First-principles data

Calculations on AuBiIn2 (P-3m1, no. 164) with r²SCAN+rVV10 yield an energy of formation of -0.2 eV per atom.